ordered Rb0.25Li0.75NO3 (space group R32) / r²SCAN / average atomic basin volume of rubidium from Bader analysis: 21.8 Å3 / average atomic basin volume of lithium from Bader analysis: 3.4 Å3 / average atomic basin volume of nitrogen from Bader analysis: 5.7 Å3 / average atomic basin volume of oxygen from Bader analysis: 14.7 Å3
YbHg3 (space group P63/mmc) / r²SCAN / Hg–Hg nearest-neighbor distance: 3.15 Å / Yb–Hg nearest-neighbor distance: 3.18 Å
Li3NpSn2S6 (space group C2/m), 237Np Mössbauer spectroscopy / r²SCAN / Np Mössbauer shift δ (w.r.t. NpAl2): -4 mm/s
TlHg2InF8 (space group P-1) / r2SCAN shifted to the HSE06 gap / RI (long-wavelength limit): 1.75 / high-frequency dielectric constant: 3.06 / n at 589 nm: 1.81 / birefringence Δn at long wavelengths: 0.087 / 589 nm birefringence: 0.093 / Abbe number Vd: 15